Computed values

Compound; Symmetry; Case; Functional; Ionization potential [eV]
SnHf3S8; P2/m, no. 10; free-standing 2D crystal, 2 layers; rVV10; 6.7